{"formula": "amorphous SiO2 with 4.1 OH per nm²", "case": "reaction O-H* + SiH3Cl → O-SiH2Cl* + H2, 1.45 nm² cell", "xc": "rev-vdW-DF2//r²SCAN+rVV10", "remark": "not checked against measurements; one patch of a glass that a learned potential made; the slab has a lower form", "adsorbed-product state energy with respect to the isolated reactants [eV]": -0.88, "ΔE_rxn (separated reactants → separated products) [eV]": -0.83, "reaction energy between isolated reactants and isolated products, surface annealed [eV]": -1.05, "by-product desorption energy [eV]": 0.05}
{"formula": "InGaZnO4", "sg": "P2/m", "case": "interstitial F, Ga and Zn ordered in rows, charge 0, spin 1/2, about Cs symmetry, nucleus: F with 2 Zn at 1.93 Å and 1 Ga at 2.03 Å, part of the defect, 2.31 Å from the atom with the most spin", "xc": "r²SCAN on HSE06 geometries", "integrated spin magnetization in the atom's Voronoi volume [electrons]": 0.032}
{"formula": "chlorinated α-Al2O3(0001), with 5.1 terminal Cl and 5.1 bridging OH per nm²", "case": "etch step *AlCl + *OH + HCl(g) → *AlCl-Cl + H2O(g) (HCl turning OH into H2O), 1.37 nm² cell", "xc": "HSE06-D3(BJ)//r²SCAN+rVV10", "remark": "not checked against measurements", "pre-reaction adsorption energy, negative for a bound state [eV]": -0.21, "ΔE_rxn (separated reactants → separated products) [eV]": 0.98}
{"formula": "the reaction (EtCp)* + O* → cyclo[C(CH2CH2)CHCHCHCH]* + OH* on Ru(10-11)", "xc": "harmonic transition-state theory on RPBE//rev-vdW-DF2", "log10 of the site-normalized forward rate constant in s⁻¹ at unit coverages, 200 °C": -3.9, "log10 of the site-normalized forward rate constant in s⁻¹ at unit coverages, 300 °C": -1.0, "log10 of the site-normalized forward rate constant in s⁻¹ at unit coverages, 400 °C": 1.0, "log₁₀(k_−1/s⁻¹), reverse step, per site with θ = 1 for each reacting adsorbate, T = 300 °C": 3.3}
{"formula": "CH3O on Mo(110) with 2.7 preadsorbed CH2CHCH2 per nm²", "case": "1.12 nm² cell", "xc": "r²SCAN+rVV10//rev-vdW-DF2", "remark": "the same calculation in rev-vdW-DF2 missed its lab check on clean surfaces", "formation energy relative to CH4(g), H2O(g) and H2(g) [eV]": -0.37, "shift in adsorption energy vs. the clean surface (positive if weaker) [eV]": 0.19}
{"formula": "second intermediate in the cleavage of the Si–N bond of the SiCN cluster model Si(CH3)(NH2)2-NHSiH3 by HF2⁻ in aqueous solution", "case": "3 further explicit waters, etchant at 1 mol/L, associative path; at this point: adduct", "xc": "ωB97M-V/SMD//B3LYP-D4", "Wiberg bond order (WBO) of the silicon–nitrogen bond to the leaving group": 0.55, "IAO-derived charge of the silicon center [e]": 1.71, "IAO atomic charge on the departing N atom [e]": -0.99, "Wiberg bond index of the newly formed Si–F bond": 0.46}
{"formula": "fluorinated monoclinic HfO2(001), with 7.6 bridging F per nm²", "case": "etch step *HfF2 + *O + HF(g) + HF(g) → *HfF2-F + *O-H + HF(g) (HF splitting its H-F bond over HfF2 and O, with a second HF as the proton's relay), 1.06 nm² cell", "xc": "r²SCAN+rVV10", "remark": "not checked against measurements; no saddle was found; the barrier from the intact adsorbed state is unknown; the surface is metastable, as it has a lower form", "barrier height measured from the initial state of the reaction path [eV]": 0.00, "overall energy barrier, desorption included (largest energy rise from any state to any later state) [eV]": 0.62}
{"formula": "periclase (magnesium oxide)", "case": "pair made of a B-on-Mg substitution and a F-on-O substitution (B_Mg–F_O), in its lowest form at each charge", "xc": "DD-r²SCAN", "remark": "not checked against measurements", "(2+/+) thermodynamic transition level above the valence band edge [eV]": 6.23, "pressure coefficient of the (+2/+1) transition level relative to the valence band maximum [meV/GPa]": -14, "pressure coefficient of the (+2/+1) transition level relative to the conduction band, as depth below the CBM [meV/GPa]": 79}
{"formula": "an isolated pair of neutral Cd and I atoms", "case": "lowest electronic state found, head-on collision, by centre-of-mass energy", "xc": "scalar-relativistic CCSD(T)", "remark": "not checked against measurements", "minimum interatomic separation R_min in a collision at 1 eV [Å]": 2.142, "minimum interatomic separation R_min in a collision at 3 eV [Å]": 2.012, "minimum interatomic separation R_min in a collision at 10 eV [Å]": 1.786, "minimum interatomic separation R_min in a collision at 30 eV [Å]": 1.532, "minimum interatomic separation R_min in a collision at 100 eV [Å]": 1.243}